First-principles data

Q: What does PET-OMat-S (machine-learned potential) give for Ni2CrAl3O8 [R-3m]?
A: The Voigt–Reuss–Hill shear modulus is 68.98 GPa, the VRH Young's modulus is 183.7 GPa, the single-crystal elastic constant C11 is 290.9 GPa, the single-crystal elastic constant C12 is 110.7 GPa, the single-crystal elastic constant C13 is 123.7 GPa and the single-crystal elastic constant C33 is 341.4 GPa.

Task: estimate the SevenNet-l3i5 (machine-learned potential) result for Cu3Pt3NiSn [Amm2].
Answer: Voigt–Reuss–Hill shear modulus 44.62 GPa, VRH Young's modulus 123.1 GPa, ν_VRH 0.379, speed of sound (longitudinal, polycrystalline) 4.092 km/s, aggregate shear-wave velocity V_S 1.806 km/s and θ_D^el 249.1 K

Task: estimate the PET-OMat-S (machine-learned potential) result for the titanium palladium germanide TiPdGe [P-6m2].
Answer: Voigt–Reuss–Hill shear modulus 58.03 GPa, VRH Young's modulus 152.9 GPa, total-energy difference E − E_Pnma 72.34 meV per atom, ν_VRH 0.317, speed of sound (longitudinal, polycrystalline) 5.195 km/s and aggregate shear-wave velocity V_S 2.687 km/s

Q: What does PET-MAD-S 1.6+D3(BJ) (machine-learned potential) give for the K-Ba-Bi compound KBaBi [F-43m]?
A: The Voigt–Reuss–Hill shear modulus is 10.05 GPa, the VRH Young's modulus is 25.68 GPa, the single-crystal elastic constant C11 is 37.08 GPa, the single-crystal elastic constant C12 is 10.44 GPa, the single-crystal elastic constant C44 is 8.31 GPa and the ν_VRH is 0.278.

Q: What does PET-OMat-S (machine-learned potential) give for TaHf5O12 [C2/m]?
A: The Voigt–Reuss–Hill shear modulus is 99.19 GPa, the VRH Young's modulus is 258.0 GPa, the ν_VRH is 0.300, the speed of sound (longitudinal, polycrystalline) is 6.118 km/s, the aggregate shear-wave velocity V_S is 3.268 km/s and the θ_D^el is 467.4 K.

Q: What does PET-OMat-S (machine-learned potential) give for NbAu [Pnma]?
A: The Voigt–Reuss–Hill shear modulus is 54.94 GPa, the VRH Young's modulus is 149.0 GPa, the ν_VRH is 0.356, the speed of sound (longitudinal, polycrystalline) is 4.292 km/s, the aggregate shear-wave velocity V_S is 2.028 km/s and the θ_D^el is 259.2 K.

Task: estimate the PET-OMat-S+D3(BJ) (machine-learned potential) result for the lutetium silver selenide LuAgSe2 [P-421m].
Answer: Voigt–Reuss–Hill shear modulus 31.24 GPa, VRH Young's modulus 79.93 GPa, single-crystal elastic constant C11 96.92 GPa, single-crystal elastic constant C12 44.53 GPa, single-crystal elastic constant C13 45.68 GPa and single-crystal elastic constant C33 79.29 GPa

Task: estimate the MACE-MPA-0 (machine-learned potential) result for the molybdenum gallium oxide MoGaO4 [Cmmm] (remark: doubtful: it relaxed to a cell whose proportions differ from the given one's by over 8%).
Answer: Voigt–Reuss–Hill shear modulus 83.53 GPa, VRH Young's modulus 219.6 GPa, ν_VRH 0.315, speed of sound (longitudinal, polycrystalline) 7.354 km/s, aggregate shear-wave velocity V_S 3.825 km/s and θ_D^el 570.7 K

Task: estimate the PET-OMat-S (machine-learned potential) result for W4Pd5Pt3 [C2].
Answer: Voigt–Reuss–Hill shear modulus 99.60 GPa, VRH Young's modulus 262.6 GPa, ν_VRH 0.318, speed of sound (longitudinal, polycrystalline) 4.718 km/s, aggregate shear-wave velocity V_S 2.436 km/s and θ_D^el 327.2 K

Task: estimate the MACE-MPA-0 (machine-learned potential) result for the Rh-In compound RhIn2 [I4/mcm].
Answer: Voigt–Reuss–Hill shear modulus 40.29 GPa, VRH Young's modulus 101.9 GPa, single-crystal elastic constant C11 117.3 GPa, single-crystal elastic constant C12 69.69 GPa, single-crystal elastic constant C13 35.18 GPa and single-crystal elastic constant C33 134.3 GPa

Q: What does PET-OMat-S (machine-learned potential) give for the Ir-Co-Ni-Al compound IrCoNi2Al4 [Amm2]?
A: The Voigt–Reuss–Hill shear modulus is 79.64 GPa, the VRH Young's modulus is 207.5 GPa, the ν_VRH is 0.303, the speed of sound (longitudinal, polycrystalline) is 5.944 km/s, the aggregate shear-wave velocity V_S is 3.162 km/s and the θ_D^el is 454.3 K.

Task: estimate the MACE-MPA-0 (machine-learned potential) result for the barium tantalum iridium oxide BaTaIrO6 [P312].
Answer: Voigt–Reuss–Hill shear modulus 31.16 GPa, VRH Young's modulus 83.08 GPa, single-crystal elastic constant C11 149.2 GPa, single-crystal elastic constant C12 75.11 GPa, single-crystal elastic constant C13 54.80 GPa and single-crystal elastic constant C33 101.3 GPa

Q: What does PET-OMat-S (machine-learned potential) give for CoNi5 [Amm2]?
A: The Voigt–Reuss–Hill shear modulus is 83.56 GPa, the VRH Young's modulus is 219.9 GPa, the ν_VRH is 0.316, the speed of sound (longitudinal, polycrystalline) is 5.867 km/s, the aggregate shear-wave velocity V_S is 3.044 km/s and the θ_D^el is 458.7 K.

Q: What does PET-OMat-S (machine-learned potential) give for the Fe-Au compound Fe3Au5 [Cmmm]?
A: The Voigt–Reuss–Hill shear modulus is 29.20 GPa, the VRH Young's modulus is 81.45 GPa, the ν_VRH is 0.395, the speed of sound (longitudinal, polycrystalline) is 3.355 km/s, the aggregate shear-wave velocity V_S is 1.398 km/s and the θ_D^el is 186.8 K.

Q: What does PET-OMat-S (machine-learned potential) give for the Ti-Ni compound TiNi3 [I4/mmm]?
A: The Voigt–Reuss–Hill shear modulus is 80.31 GPa, the VRH Young's modulus is 210.6 GPa, the single-crystal elastic constant C11 is 253.8 GPa, the single-crystal elastic constant C12 is 152.8 GPa, the single-crystal elastic constant C13 is 154.5 GPa and the single-crystal elastic constant C33 is 244.1 GPa.

Q: What does MACE-MPA-0 (machine-learned potential) give for the Nb-Ru-Ir compound Nb3Ru5Ir4 [Pmmm]?
A: The Voigt–Reuss–Hill shear modulus is 156.8 GPa, the VRH Young's modulus is 402.4 GPa, the ν_VRH is 0.283, the speed of sound (longitudinal, polycrystalline) is 6.045 km/s, the aggregate shear-wave velocity V_S is 3.325 km/s and the θ_D^el is 445.9 K.